Formula  Space group  Case  Functional  Remark  Defect formation energy ΔHD,q (q = +1, EF = EV) [eV]  Defect formation energy ΔHD,q (q = 0, EF = EV) [eV]
Ga₇BN₈  Cm  Si incorporated on the B sublattice, in the growth that favours it most  r2SCAN with HSE06 band edges  Its formation energy is below zero at every Fermi level, so either the crystal takes up this defect in bulk, or a competing phase that would limit it isn't listed  -4.00  -0.63